Relaxed structures from a DFT study of interstitial H at the Σ3 (112)[1-10] symmetric tilt grain boundary in diamond-cubic Si

They can include metastable forms and reference structures, such as a clean host or a free molecule. Learned potentials proposed many of the starting structures, and made any amorphous part.

A periodic cell (HSi224, charge -1), relaxed in r2SCAN:
225
Lattice="11.549 9.4297 0 -3.8497 9.4297 0 0 0 31.8957" pbc="T T T"
Si -2.782 10.25 0.083
Si 0.856 10.248 0.077
Si 4.919 10.249 0.086
Si 8.555 10.246 0.081
Si 2.886 11.466 0.444
Si 10.584 11.466 0.443
Si -0.962 11.703 0.494
Si 6.738 11.703 0.497
Si 0.893 6.322 1.677
Si 4.879 6.323 1.677
Si -2.191 8.619 1.719
Si 0.264 8.619 1.721
Si 5.513 8.619 1.724
Si 7.966 8.619 1.73
Si 4.744 15.751 1.679
Si 8.727 15.752 1.676
Si -0.967 2.997 2.67
Si 2.888 3.184 2.69
Si 2.887 5.584 2.736
Si 2.886 12.428 2.671
Si 6.739 12.613 2.693
Si 6.737 15.013 2.739
Si -0.965 5.378 2.776
Si 2.885 14.809 2.779
Si 0.986 2.341 3.814
Si 0.935 11.771 3.822
Si 4.838 11.771 3.818
Si 8.634 11.769 3.827
Si -2.812 9.414 3.863
Si 0.881 9.414 3.871
Si 4.894 9.415 3.869
Si 8.578 9.412 3.885
Si 2.892 8.644 4.899
Si 6.741 18.073 4.91
Si -0.967 6.229 4.99
Si 6.734 6.231 4.994
Si 2.888 6.287 4.978
Si 6.738 15.715 4.982
Si -0.97 8.6 5.069
Si 6.727 8.601 5.091
Si 0.963 3.127 6.025
Si 8.656 12.55 6.044
Si 0.958 12.556 6.037
Si 4.817 12.558 6.03
Si 0.97 5.48 6.093
Si 4.801 5.481 6.104
Si 4.821 14.912 6.099
Si 8.652 14.905 6.104
Si -0.957 2.348 7.136
Si -0.97 11.766 7.132
Si 2.893 11.783 7.131
Si 6.729 11.759 7.146
Si 2.904 9.421 7.162
Si 10.599 9.417 7.177
Si -0.972 9.404 7.264
Si 6.725 9.399 7.295
Si 0.967 6.269 8.315
Si 4.806 6.265 8.331
Si 0.987 8.62 8.293
Si 8.689 8.623 8.335
Si 4.819 15.701 8.322
Si 8.657 15.687 8.331
Si -2.896 8.609 8.363
Si 4.781 8.616 8.386
Si -0.954 3.134 9.347
Si 2.873 3.137 9.336
Si 2.899 12.577 9.338
Si -0.955 5.503 9.449
Si 6.726 12.556 9.351
Si 2.88 5.504 9.456
Si 6.742 5.516 9.455
Si 6.731 14.92 9.458
Si 0.963 2.283 10.405
Si 4.802 11.716 10.413
Si 8.664 11.74 10.388
Si 0.962 11.755 10.364
Si 0.974 9.41 10.504
Si -2.89 9.372 10.612
Si 4.798 9.382 10.645
Si 8.653 9.4 10.562
Si -0.938 6.308 11.694
Si 2.866 6.331 11.694
Si 6.758 6.344 11.693
Si -0.898 8.673 11.746
Si 6.719 15.723 11.698
Si 2.821 8.689 11.773
Si 6.767 8.703 11.816
Si 10.55 8.656 11.751
Si 0.952 12.64 12.495
Si 8.629 12.58 12.536
Si 0.966 3.067 12.574
Si 4.796 12.472 12.593
Si 0.975 5.412 12.726
Si 4.814 5.531 12.716
Si 4.797 14.825 12.724
Si 8.668 14.914 12.721
Si 2.947 2.444 13.706
Si 6.754 11.816 13.732
Si 2.802 11.875 13.71
Si 10.539 11.886 13.705
Si -0.291 9.581 13.913
Si 2.182 9.587 13.923
Si 7.449 9.579 13.932
Si 10.787 9.562 13.936
H -3.084 9.518 13.972
Si 0.964 5.299 15.069
Si 4.804 5.447 15.07
Si 4.807 14.722 15.063
Si 8.658 14.856 15.073
Si -0.996 4.042 15.467
Si 2.93 4.04 15.466
Si 2.835 13.474 15.465
Si 6.769 13.454 15.458
Si -0.882 8.609 16.026
Si 2.771 8.614 16.028
Si 6.779 8.64 15.985
Si 10.479 8.581 16.057
Si 0.949 7.173 16.442
Si 8.606 7.187 16.405
Si -2.897 7.369 16.436
Si 4.792 7.395 16.416
Si -1.036 3.104 17.615
Si 2.946 3.11 17.62
Si 2.81 12.544 17.616
Si 6.796 12.539 17.617
Si -0.28 10.24 17.669
Si 2.177 10.247 17.661
Si 7.414 10.236 17.654
Si 9.87 10.241 17.657
Si 0.951 6.25 18.635
Si 4.795 6.423 18.624
Si 4.8 15.691 18.608
Si 8.668 15.841 18.64
Si 0.951 3.85 18.678
Si 4.803 4.048 18.724
Si 4.804 13.289 18.671
Si 8.657 13.469 18.724
Si 6.701 16.519 19.749
Si -0.938 7.09 19.781
Si 2.849 7.091 19.763
Si 6.755 7.092 19.76
Si -0.888 9.448 19.829
Si 2.8 9.448 19.805
Si 6.811 9.45 19.816
Si 10.497 9.446 19.8
Si 0.943 0.79 20.846
Si 4.797 10.223 20.842
Si 0.952 3.148 20.921
Si 0.958 12.629 20.937
Si 4.8 12.582 20.914
Si 8.659 12.623 20.937
Si 0.968 10.26 21.026
Si 8.665 10.254 21.024
Si -0.961 3.955 22.047
Si 2.87 3.955 22.034
Si -0.962 6.312 21.994
Si 2.872 6.308 21.972
Si 6.734 6.315 21.978
Si 2.89 13.389 22.044
Si 6.72 13.384 22.029
Si 6.721 15.737 21.961
Si 0.965 7.101 23.092
Si 4.796 7.088 23.071
Si 8.663 7.1 23.082
Si -2.916 9.447 23.112
Si 4.784 9.45 23.11
Si 8.641 16.515 23.071
Si 0.974 9.461 23.229
Si 8.673 9.46 23.227
Si -0.994 10.248 24.238
Si 6.706 10.248 24.238
Si -0.964 3.18 24.277
Si 2.873 3.169 24.255
Si 2.903 10.261 24.337
Si 10.6 10.259 24.337
Si 2.886 12.612 24.274
Si 6.722 12.599 24.252
Si 0.97 6.304 25.293
Si 4.79 6.302 25.279
Si 4.819 15.734 25.286
Si 8.638 15.73 25.28
Si 0.965 3.938 25.402
Si 4.795 3.933 25.389
Si 4.815 13.368 25.4
Si 8.644 13.362 25.389
Si -0.974 7.117 26.31
Si 6.727 7.117 26.309
Si 2.884 7.157 26.36
Si -0.987 9.46 26.447
Si 6.712 9.46 26.447
Si 6.731 16.586 26.358
Si 2.891 9.491 26.602
Si 10.589 9.489 26.602
Si 0.988 3.132 27.642
Si 0.925 12.562 27.633
Si 4.838 12.562 27.641
Si 8.623 12.561 27.633
Si -2.824 10.197 27.727
Si 0.879 10.197 27.698
Si 4.876 10.197 27.728
Si 8.578 10.196 27.701
Si -0.97 6.234 28.438
Si 6.73 6.234 28.438
Si 2.884 6.424 28.544
Si 6.732 15.853 28.543
Si -0.97 3.915 28.659
Si 2.884 4.064 28.681
Si 2.88 13.345 28.659
Si 6.732 13.493 28.681
Si -2.815 6.997 29.667
Si 0.88 6.997 29.663
Si 4.886 6.997 29.668
Si 4.73 16.426 29.664
Si -2.197 9.286 29.873
Si 0.268 9.288 29.861
Si 5.502 9.286 29.875
Si 7.967 9.287 29.864
Si -0.967 3.996 31.009
Si 2.885 4.149 31.018
Si 2.884 13.425 31.01
Si 6.734 13.578 31.018
Si 0.913 5.397 31.42
Si 4.856 5.397 31.422
Si 4.763 14.827 31.422
Si 8.704 14.827 31.421

A periodic cell (HSi224, charge -1), relaxed in r2SCAN:
225
Lattice="11.549 9.4297 0 -3.8497 9.4297 0 0 0 31.8957" pbc="T T T"
Si -2.778 10.246 0.087
Si 0.859 10.243 0.084
Si 4.919 10.246 0.085
Si 8.557 10.244 0.081
Si 2.887 11.464 0.445
Si 10.587 11.463 0.446
Si -0.958 11.7 0.499
Si 6.738 11.699 0.495
Si 0.896 6.318 1.682
Si 4.879 6.319 1.679
Si -2.184 8.615 1.724
Si 0.27 8.616 1.732
Si 5.508 8.615 1.723
Si 7.962 8.616 1.724
Si 4.743 15.748 1.679
Si 8.73 15.749 1.679
Si -0.963 2.995 2.673
Si 2.891 3.18 2.696
Si 2.889 5.579 2.742
Si 2.885 12.423 2.673
Si 6.737 12.61 2.691
Si 6.737 15.009 2.737
Si -0.963 5.376 2.781
Si 2.885 14.804 2.78
Si 0.99 2.338 3.819
Si 0.937 11.766 3.831
Si 4.838 11.766 3.817
Si 8.634 11.767 3.822
Si -2.806 9.411 3.868
Si 0.882 9.409 3.888
Si 4.887 9.41 3.868
Si 8.576 9.41 3.874
Si 2.893 8.639 4.918
Si 6.739 18.069 4.894
Si -0.964 6.228 4.996
Si 6.732 6.226 4.995
Si 2.891 6.282 4.985
Si 6.737 15.712 4.978
Si -0.972 8.599 5.089
Si 6.726 8.597 5.079
Si 0.969 3.126 6.03
Si 0.96 12.548 6.048
Si 4.813 12.552 6.029
Si 8.654 12.551 6.036
Si 0.972 5.479 6.1
Si 4.803 5.473 6.11
Si 4.82 14.905 6.096
Si 8.65 14.905 6.102
Si -0.959 2.349 7.125
Si -0.969 11.762 7.148
Si 2.895 11.774 7.143
Si 6.729 11.76 7.139
Si 2.9 9.412 7.188
Si 10.593 9.418 7.152
Si -0.976 9.401 7.291
Si 6.717 9.399 7.277
Si 0.97 6.269 8.323
Si 4.806 6.256 8.338
Si 0.982 8.621 8.336
Si 8.682 8.616 8.296
Si 4.816 15.695 8.318
Si 8.651 15.691 8.328
Si -2.927 8.612 8.363
Si 4.796 8.607 8.393
Si -0.954 3.14 9.331
Si 6.722 12.562 9.343
Si 2.881 3.134 9.353
Si -0.96 5.506 9.445
Si 2.902 12.559 9.353
Si 2.88 5.501 9.47
Si 2.895 14.928 9.454
Si 6.728 14.928 9.459
Si 0.954 2.293 10.404
Si 0.967 11.74 10.389
Si 4.819 11.704 10.419
Si 8.663 11.75 10.369
Si 8.675 9.404 10.507
Si -2.913 9.386 10.609
Si 1.005 9.401 10.56
Si 4.806 9.367 10.655
Si -0.953 6.329 11.681
Si 2.868 6.328 11.706
Si 6.761 6.297 11.701
Si -0.927 8.684 11.721
Si 6.706 15.75 11.698
Si 2.858 8.691 11.846
Si 6.81 8.665 11.757
Si 10.525 8.682 11.771
Si 0.996 12.582 12.535
Si 8.665 12.637 12.5
Si 0.954 3.081 12.572
Si 4.822 12.458 12.6
Si 0.948 5.426 12.723
Si 4.807 5.486 12.719
Si 4.818 14.811 12.731
Si 8.657 14.959 12.721
Si 2.93 2.467 13.702
Si 2.862 11.808 13.737
Si 6.817 11.867 13.713
Si 10.524 11.881 13.71
Si -1.161 9.571 13.924
Si 2.159 9.574 13.946
Si 7.437 9.578 13.917
Si 9.91 9.588 13.924
H -2.69 9.52 13.952
Si 0.955 5.313 15.065
Si 4.817 5.431 15.07
Si 4.809 14.713 15.071
Si 8.657 14.876 15.077
Si -1.008 4.051 15.467
Si 2.915 4.052 15.467
Si 2.845 13.449 15.458
Si 6.783 13.466 15.47
Si 2.838 8.637 15.992
Si 6.846 8.607 16.027
Si 10.493 8.611 16.032
Si -0.867 8.6 16.057
Si 0.998 7.2 16.413
Si 8.669 7.165 16.44
Si -2.884 7.384 16.441
Si 4.826 7.385 16.412
Si -1.029 3.116 17.617
Si 2.955 3.118 17.619
Si 2.199 10.239 17.648
Si 2.82 12.538 17.616
Si 6.804 12.538 17.624
Si 7.434 10.24 17.672
Si 9.889 10.247 17.662
Si -0.258 10.252 17.67
Si 0.96 6.265 18.612
Si 4.827 6.424 18.625
Si 4.811 15.681 18.637
Si 8.653 15.848 18.642
Si 0.962 3.863 18.674
Si 4.818 4.05 18.723
Si 4.809 13.281 18.679
Si 8.662 13.474 18.729
Si 2.864 7.093 19.748
Si -0.933 7.096 19.765
Si 6.768 7.092 19.778
Si 2.811 9.45 19.797
Si 6.822 9.449 19.831
Si -0.875 9.454 19.824
Si 10.511 9.451 19.808
Si 6.705 16.523 19.77
Si 0.958 0.797 20.846
Si 4.803 10.222 20.848
Si 0.959 3.156 20.917
Si 0.967 12.628 20.935
Si 4.809 12.58 20.922
Si 8.666 12.629 20.942
Si 0.982 10.259 21.026
Si 8.678 10.261 21.03
Si -0.952 3.962 22.047
Si 2.879 3.957 22.032
Si -0.954 6.318 21.984
Si 2.883 6.31 21.961
Si 6.745 6.314 21.992
Si 2.896 13.388 22.047
Si 6.727 13.386 22.036
Si 6.729 15.739 21.977
Si -2.895 7.089 23.074
Si 0.975 7.102 23.084
Si 4.801 7.087 23.073
Si 8.671 7.101 23.094
Si 4.791 9.449 23.114
Si -2.907 9.451 23.113
Si 0.983 9.462 23.228
Si 8.682 9.462 23.232
Si -0.985 10.249 24.24
Si 6.712 10.249 24.241
Si -0.957 3.183 24.277
Si 2.879 3.17 24.254
Si 2.91 10.261 24.34
Si 10.61 10.262 24.34
Si 2.892 12.611 24.277
Si 6.729 12.599 24.258
Si 0.977 6.305 25.287
Si 4.794 6.301 25.282
Si 4.825 15.734 25.295
Si 8.646 15.732 25.282
Si 0.972 3.939 25.402
Si 4.8 3.933 25.391
Si 4.82 13.368 25.404
Si 8.651 13.363 25.391
Si -0.966 7.116 26.311
Si 6.731 7.116 26.313
Si 2.888 7.156 26.361
Si -0.981 9.46 26.449
Si 6.718 9.46 26.449
Si 6.739 16.587 26.362
Si 2.896 9.489 26.605
Si 10.595 9.49 26.604
Si 0.993 3.131 27.643
Si 0.928 12.56 27.635
Si 4.842 12.56 27.644
Si 8.629 12.561 27.635
Si -2.818 10.196 27.729
Si 0.885 10.195 27.703
Si 4.881 10.196 27.729
Si 8.584 10.196 27.702
Si -0.964 6.233 28.44
Si 6.734 6.233 28.441
Si 2.887 6.422 28.545
Si 6.738 15.852 28.546
Si -0.965 3.913 28.661
Si 2.887 4.062 28.683
Si 2.884 13.343 28.661
Si 6.737 13.492 28.682
Si -2.81 6.995 29.67
Si 0.884 6.994 29.667
Si 4.888 6.995 29.67
Si 4.734 16.424 29.665
Si -2.193 9.284 29.876
Si 0.272 9.285 29.866
Si 5.505 9.283 29.875
Si 7.971 9.285 29.864
Si -0.962 3.992 31.012
Si 2.888 4.145 31.02
Si 2.886 13.423 31.011
Si 6.737 13.576 31.019
Si 0.917 5.395 31.424
Si 4.858 5.394 31.424
Si 4.765 14.824 31.422
Si 8.708 14.824 31.424

A periodic cell (HSi224, charge -1), relaxed in r2SCAN:
225
Lattice="11.549 9.4297 0 -3.8497 9.4297 0 0 0 31.8957" pbc="T T T"
Si -1.081 10.949 0.422
Si 6.618 10.949 0.416
Si 2.982 10.952 0.414
Si 10.68 10.952 0.42
Si 0.951 2.977 0.83
Si 0.948 12.17 0.776
Si 8.647 12.169 0.777
Si 4.801 12.406 0.828
Si -1.047 7.021 2.016
Si 2.939 7.022 2.008
Si 6.653 7.021 2.014
Si 6.789 16.452 2.01
Si -1.673 9.319 2.068
Si 3.571 9.319 2.053
Si 6.026 9.32 2.064
Si 11.271 9.318 2.056
Si 0.948 3.882 3.027
Si 0.943 13.125 3.004
Si 8.642 13.125 3.006
Si 4.798 13.311 3.026
Si 4.793 6.076 3.111
Si 0.948 6.282 3.072
Si 8.642 15.506 3.112
Si 4.797 15.711 3.071
Si -0.953 3.037 4.148
Si 2.896 12.466 4.147
Si 2.844 3.036 4.161
Si -1.064 10.109 4.225
Si 2.947 10.11 4.197
Si 6.635 10.108 4.222
Si 10.647 10.11 4.2
Si 6.692 12.465 4.161
Si 0.953 9.337 5.243
Si 8.651 9.336 5.243
Si 4.789 6.923 5.327
Si 0.948 6.979 5.315
Si 4.797 16.408 5.315
Si 8.639 16.353 5.328
Si -2.921 9.294 5.421
Si 4.778 9.294 5.417
Si -0.977 3.819 6.359
Si 2.865 3.814 6.379
Si -0.972 6.172 6.426
Si 2.86 6.17 6.441
Si 6.727 6.171 6.427
Si 2.873 13.248 6.359
Si 6.713 13.243 6.378
Si 6.708 15.598 6.441
Si 0.934 3.023 7.475
Si 0.964 10.108 7.51
Si 8.663 10.107 7.509
Si 0.953 12.47 7.468
Si 4.782 12.452 7.475
Si 8.652 12.469 7.466
Si -2.927 10.092 7.623
Si 4.772 10.092 7.62
Si -0.975 6.955 8.648
Si 6.724 6.955 8.649
Si -0.958 9.306 8.634
Si 6.74 9.305 8.632
Si 2.863 6.946 8.671
Si 2.845 9.297 8.735
Si 10.544 9.294 8.735
Si 6.711 16.373 8.671
Si 0.929 3.82 9.679
Si 4.778 13.248 9.68
Si 0.959 13.255 9.677
Si 8.657 13.252 9.674
Si 0.934 6.186 9.792
Si 4.803 6.194 9.787
Si 4.782 15.614 9.796
Si 8.653 15.621 9.783
Si -0.983 2.967 10.748
Si 2.871 3.007 10.703
Si 6.72 12.433 10.701
Si -0.966 10.094 10.843
Si 6.73 10.09 10.84
Si 2.865 12.401 10.756
Si 2.859 10.067 11
Si 10.555 10.064 11
Si 0.911 6.993 12.032
Si 4.825 6.996 12.031
Si 4.759 16.42 12.037
Si 8.675 16.42 12.027
Si -2.831 9.355 12.097
Si 0.872 9.359 12.123
Si 4.867 9.361 12.102
Si 8.567 9.355 12.12
Si 2.866 3.888 12.832
Si 6.717 13.313 12.83
Si -0.985 3.698 12.933
Si 2.869 13.137 12.941
Si 2.866 6.207 13.05
Si 6.719 15.631 13.047
Si -0.981 6.06 13.071
Si 6.715 6.068 13.086
Si 1.015 3.119 14.052
Si 8.565 12.546 14.055
Si 0.866 12.564 14.062
Si 4.87 12.559 14.061
Si -2.217 10.263 14.261
Si 0.247 10.274 14.27
Si 5.471 10.267 14.269
Si 7.938 10.263 14.265
Si -0.978 5.98 15.408
Si 6.722 6.009 15.427
Si 2.851 6.118 15.398
Si 6.73 15.526 15.393
Si 0.983 4.715 15.808
Si 4.75 4.745 15.811
Si 8.612 14.148 15.803
Si 4.829 14.157 15.822
Si -2.812 9.307 16.375
Si 0.831 9.312 16.375
Si 8.542 9.275 16.353
Si 4.84 9.352 16.392
Si 2.852 8.082 16.704
Si 6.718 17.483 16.69
Si -0.986 7.863 16.779
Si 6.673 7.906 16.795
H 10.395 10.957 17.904
Si 1.629 1.52 18.019
Si 1.002 3.819 17.974
Si 0.241 10.957 18.007
Si 5.519 10.961 17.974
Si 8.869 10.951 17.977
Si 4.808 13.2 17.961
Si 0.875 13.255 17.965
Si 8.596 13.28 17.972
Si 2.876 7.152 18.944
Si 6.73 16.541 18.932
Si -0.975 4.61 19.029
Si -0.963 6.991 18.991
Si 6.706 6.993 18.985
Si 2.857 14.03 19.013
Si 6.687 14.152 19.031
Si 2.867 4.771 19.053
Si -2.883 7.807 20.099
Si 0.937 7.831 20.098
Si 4.813 7.847 20.1
Si 8.639 7.803 20.083
Si 4.854 10.2 20.096
Si -2.823 10.163 20.181
Si 0.883 10.18 20.152
Si 8.628 10.156 20.166
Si 2.873 10.947 21.191
Si 10.584 10.931 21.244
Si -0.974 3.865 21.263
Si 2.878 3.922 21.271
Si 6.73 10.973 21.29
Si 2.865 13.305 21.252
Si 6.73 13.34 21.254
Si -0.958 10.979 21.362
Si 0.951 7.03 22.304
Si 4.799 7.044 22.311
Si 4.802 16.45 22.295
Si 8.653 16.458 22.319
Si 0.943 4.677 22.371
Si 4.808 4.687 22.379
Si 4.795 14.098 22.359
Si 8.656 14.102 22.375
Si -0.964 7.821 23.414
Si 2.868 7.815 23.412
Si 6.738 7.824 23.402
Si 6.718 17.233 23.412
Si 2.854 10.176 23.453
Si 6.758 10.187 23.514
Si 10.575 10.166 23.492
Si -0.948 10.181 23.567
Si 0.945 1.537 24.599
Si 0.948 3.888 24.594
Si 4.793 10.962 24.557
Si 0.955 13.332 24.608
Si 4.797 13.313 24.581
Si 8.655 13.325 24.606
Si 0.977 10.981 24.68
Si 8.669 10.975 24.67
Si -0.959 7.02 25.619
Si 2.861 7.021 25.617
Si 6.742 7.023 25.608
Si 6.711 16.443 25.617
Si -0.966 4.654 25.733
Si 2.867 4.653 25.727
Si 2.888 14.086 25.726
Si 6.715 14.076 25.722
Si -2.9 7.83 26.646
Si 4.802 7.832 26.64
Si 0.952 7.873 26.693
Si 8.651 7.871 26.69
Si -2.905 10.173 26.8
Si 4.793 10.175 26.77
Si 0.96 10.206 26.942
Si 8.657 10.204 26.935
Si -0.943 3.844 27.973
Si 2.843 3.845 27.97
Si 6.65 10.907 28.037
Si 2.908 13.275 27.968
Si 6.692 13.272 27.966
Si -1.044 10.909 28.052
Si 2.952 10.91 28.052
Si 10.644 10.909 28.061
Si 4.801 6.946 28.769
Si 8.649 16.373 28.773
Si 0.949 7.135 28.877
Si 8.65 7.134 28.875
Si 4.801 4.626 28.99
Si 0.95 4.775 29.014
Si 8.648 14.054 28.992
Si 4.801 14.204 29.012
Si -1.052 7.704 30.002
Si 2.953 7.706 29.998
Si 6.648 7.704 29.999
Si 6.801 17.135 30.001
Si -1.667 9.994 30.206
Si 3.571 9.995 30.201
Si 6.034 9.994 30.197
Si 11.267 9.994 30.208
Si 4.799 4.701 31.341
Si 8.648 14.13 31.343
Si 4.799 14.283 31.35
Si 0.949 4.854 31.352
Si -1.023 6.102 31.756
Si 2.92 6.102 31.752
Si 6.677 6.102 31.754
Si 6.769 15.531 31.753

A periodic cell (HSi224, charge -1), relaxed in r2SCAN:
225
Lattice="11.549 9.4297 0 -3.8497 9.4297 0 0 0 31.8957" pbc="T T T"
Si -1.076 10.947 0.418
Si 6.621 10.947 0.421
Si 2.985 10.951 0.421
Si 10.686 10.95 0.42
Si 0.956 2.974 0.83
Si 0.952 12.168 0.779
Si 8.652 12.168 0.777
Si 4.805 12.405 0.832
Si -1.039 7.02 2.015
Si 2.947 7.021 2.011
Si 6.66 7.02 2.017
Si 6.797 16.45 2.011
Si -1.666 9.318 2.066
Si 3.579 9.317 2.057
Si 6.034 9.318 2.068
Si 11.278 9.317 2.057
Si 0.957 3.88 3.028
Si 0.951 13.124 3.007
Si 8.651 13.124 3.006
Si 4.806 13.31 3.03
Si 4.801 6.075 3.114
Si 0.956 6.28 3.073
Si 8.651 15.505 3.113
Si 4.806 15.71 3.074
Si -0.944 3.036 4.149
Si 2.852 3.035 4.163
Si -1.054 10.108 4.223
Si 2.958 10.109 4.201
Si 6.645 10.108 4.225
Si 10.657 10.109 4.201
Si 2.905 12.465 4.15
Si 6.703 12.465 4.163
Si 0.963 9.335 5.245
Si 8.662 9.336 5.246
Si 4.799 6.922 5.33
Si 0.958 6.978 5.317
Si 4.808 16.408 5.317
Si 8.65 16.352 5.33
Si -2.91 9.293 5.421
Si 4.789 9.293 5.422
Si -0.966 3.818 6.36
Si 2.875 3.812 6.38
Si -0.961 6.171 6.429
Si 2.87 6.168 6.443
Si 6.738 6.171 6.427
Si 2.884 13.248 6.361
Si 6.726 13.243 6.381
Si 6.72 15.599 6.443
Si 0.945 3.023 7.477
Si 0.977 10.107 7.51
Si 8.676 10.109 7.512
Si 0.965 12.468 7.469
Si 4.796 12.453 7.476
Si 8.665 12.47 7.471
Si -2.913 10.092 7.623
Si 4.786 10.092 7.624
Si 6.737 6.955 8.649
Si -0.945 9.306 8.635
Si 6.754 9.306 8.636
Si 2.875 6.944 8.673
Si -0.961 6.956 8.652
Si 2.859 9.294 8.736
Si 10.558 9.297 8.738
Si 6.725 16.376 8.673
Si 0.942 3.82 9.682
Si 4.793 13.249 9.68
Si 0.971 13.253 9.677
Si 8.673 13.257 9.68
Si 0.947 6.185 9.799
Si 4.817 6.191 9.785
Si 4.797 15.616 9.795
Si 8.666 15.625 9.788
Si 2.884 3.006 10.705
Si 2.881 12.396 10.75
Si 6.735 12.435 10.704
Si -0.969 2.973 10.759
Si -0.948 10.093 10.843
Si 6.75 10.093 10.845
Si 2.872 10.064 11.001
Si 10.574 10.069 11.003
Si 0.927 6.994 12.04
Si 4.841 6.99 12.028
Si 4.774 16.422 12.036
Si 8.689 16.428 12.032
Si -2.812 9.364 12.101
Si 0.887 9.358 12.127
Si 4.885 9.355 12.097
Si 8.588 9.358 12.125
Si 2.886 3.889 12.834
Si 6.733 13.315 12.833
Si -0.964 3.711 12.945
Si 2.878 13.127 12.934
Si 6.731 15.634 13.048
Si -0.97 6.072 13.084
Si 6.732 6.058 13.077
Si 2.888 6.207 13.053
Si 1.038 3.138 14.067
Si 0.881 12.547 14.058
Si 4.88 12.547 14.051
Si 8.582 12.561 14.064
Si -2.194 10.277 14.262
Si 0.272 10.26 14.279
Si 5.5 10.262 14.261
Si 7.965 10.271 14.273
Si -0.974 6.02 15.424
Si 6.726 5.971 15.415
Si 2.904 6.114 15.401
Si 6.713 15.532 15.395
Si 4.769 4.705 15.819
Si 0.993 4.755 15.812
Si 4.841 14.139 15.809
Si 8.616 14.17 15.814
Si -2.799 9.292 16.355
Si 0.908 9.345 16.395
Si 4.917 9.306 16.375
Si 8.557 9.308 16.378
Si 2.899 8.074 16.708
Si 6.731 17.492 16.691
Si -0.937 7.914 16.797
Si 6.736 7.858 16.78
H 10.757 10.962 17.932
Si 0.736 1.533 17.995
Si 1 3.867 17.977
Si 5.508 10.945 18.018
Si 0.214 10.957 17.962
Si 7.968 10.956 18.011
Si 0.937 13.19 17.96
Si 4.873 13.241 17.973
Si 8.597 13.257 17.971
Si 2.878 7.117 18.937
Si 6.724 16.577 18.943
Si -0.981 4.631 19.03
Si 2.919 4.728 19.033
Si -0.991 7.016 18.995
Si 6.734 6.969 18.985
Si 2.889 14.009 19.016
Si 6.731 14.196 19.055
Si -2.898 7.835 20.114
Si 0.938 7.831 20.082
Si 4.82 7.8 20.098
Si 8.63 7.821 20.094
Si 0.896 10.187 20.071
Si -2.878 10.183 20.199
Si 4.876 10.157 20.17
Si 8.579 10.173 20.163
Si 2.861 10.928 21.184
Si -0.984 3.88 21.264
Si 2.88 3.914 21.256
Si 10.542 10.949 21.251
Si -0.947 10.977 21.296
Si 2.879 13.289 21.255
Si 6.727 13.347 21.273
Si 6.732 10.974 21.363
Si 0.95 7.033 22.29
Si 4.802 7.025 22.317
Si 4.798 16.456 22.304
Si 8.644 16.466 22.325
Si 0.946 4.679 22.36
Si 4.81 4.669 22.373
Si 4.79 14.102 22.371
Si 8.652 14.111 22.388
Si -0.965 7.825 23.406
Si 2.865 7.805 23.408
Si 6.732 7.817 23.415
Si 6.709 17.241 23.42
Si -0.967 10.187 23.519
Si 2.855 10.167 23.451
Si 10.531 10.173 23.495
Si 6.738 10.178 23.569
Si 0.93 1.536 24.573
Si 0.944 3.888 24.583
Si 4.772 10.963 24.582
Si 0.954 13.323 24.604
Si 4.794 13.314 24.593
Si 8.649 13.329 24.617
Si 0.959 10.972 24.656
Si 8.652 10.979 24.701
Si -0.961 7.023 25.612
Si 2.859 7.014 25.614
Si 6.737 7.017 25.619
Si 6.705 16.446 25.624
Si 2.865 4.646 25.721
Si -0.965 4.656 25.73
Si 2.881 14.081 25.733
Si 6.71 14.079 25.732
Si -2.902 7.831 26.644
Si 4.795 7.829 26.645
Si 0.95 7.869 26.69
Si 8.646 7.87 26.698
Si -2.913 10.174 26.782
Si 4.784 10.171 26.789
Si 0.954 10.202 26.926
Si 8.65 10.202 26.957
Si -0.942 3.844 27.972
Si 2.843 3.841 27.966
Si -1.05 10.906 28.037
Si 2.905 13.271 27.974
Si 6.69 13.271 27.974
Si 2.94 10.906 28.058
Si 6.643 10.907 28.051
Si 10.646 10.909 28.062
Si 4.798 6.942 28.773
Si 8.649 16.373 28.772
Si 0.95 7.132 28.875
Si 8.648 7.132 28.882
Si 4.798 4.623 28.993
Si 0.952 4.772 29.013
Si 8.649 14.054 28.992
Si 4.798 14.202 29.017
Si -1.051 7.702 30
Si 2.951 7.703 30.002
Si 6.645 7.703 30.004
Si 6.803 17.134 30.002
Si -1.662 9.992 30.199
Si 3.564 9.992 30.208
Si 6.028 9.992 30.206
Si 11.272 9.993 30.207
Si 4.801 4.698 31.344
Si 8.652 14.129 31.343
Si 0.952 4.851 31.351
Si 4.801 14.282 31.354
Si -1.018 6.1 31.756
Si 2.922 6.099 31.755
Si 6.679 6.1 31.758
Si 6.773 15.53 31.755
